Calculated properties

TM gives trigonal cobalt tin germanide (Co2SnGe2) (P-3m1) (remark: doubtful: the cell isn't fully relaxed) a N(E) within ~0.2 eV of EF of 0.532 states/eV per atom. HSE06 hybrid DFT predicts that tetragonal mercury scandium selenide (HgSc2Se4) (P-42m) has a mass per unit volume of 4.801 g/cm^3, a mean nearest-neighbour distance of 2.591 Å, a cell parameter a of 5.963 Å, a lattice parameter c of 5.898 Å and a ⟨d⟩ from the Sc site to its 4 NNs of 2.577 Å.